DFT results

rev-vdW-DF2 gives a single Ir_Al defect 5.8 Å beneath the Al-terminated RuAl(100) surface a height of the iridium atom over the uppermost atoms of the pristine surface of -5.77 Å, a Δr(Ir) relative to the lattice site of 0.02 Å, a d_min(Ir–Ru) of 2.60 Å, a d_min(Ir–Al) of 2.97 Å, a Bader charge on Ir of -0.47 e and a largest host-lattice atomic displacement u_max of 0.06 Å.